Calculated properties

B1 Co2 Si1 Zr1 [I4mm, tetragonal], C substituting for B, 1 in 5
functional: DFT (PBEsol)
substitution energy: 1.25 eV